DFT results

C2 Ge1 Pb3 (space group No. 6) was studied in r2SCAN+rVV10 (remark: doubtful: it includes the strain energy of another functional's geometry), where its formation energy equals 1.16 eV/atom.
Within PET-OMat-S (machine-learned potential), the hafnium titanium nitride Hf₃Ti₄N₇ (space group No. 71) ([100]–[010] shear strain: +3.6%) is found to have an energy relative to the unstrained cell of 5.268 meV/atom and a shear stress of 4.536 GPa.
LiMg₁₄Zr intermetallic (space group No. 38) was studied in PBEsol, where its volume equals 22.1 Å³/atom.
Within WC, Al1 As4 B2 Ga1 (space group No. 111) is found to have an elastic constant C13 of 63.55 GPa, an elastic constant C33 of 185.8 GPa, an elastic constant C44 of 75.12 GPa, a Poisson's ratio (Hill average) of 0.232, a Vickers hardness (empirical estimate) of 9.507 GPa and a longitudinal speed of sound in a polycrystal of 6.121 km/s.
CuPt-ordered InAlP₂ (-1.2% (0001) biaxial strain) was studied in PBEsol, where its volume equals 22.4 Å³/atom.
Al2 As1 Ga1 P2 (space group No. 44) was studied in PBEsol, where its shear modulus (Hill average) equals 45.26 GPa and its Young's modulus (Hill average) equals 114.5 GPa.
Ge2 O8 Pb1 Si1 (space group No. 65) was studied in PBEsol, where its lowest optical phonon at the zone centre (negative if imaginary) equals 97.08 cm⁻¹.
Within r²SCAN, B11 TiCu (pressurized to 16 GPa) is found to have a density of states within about 0.2 eV of the Fermi level of 0.526 states/eV per atom and a mean Fermi velocity of 4.189 10⁵ m/s.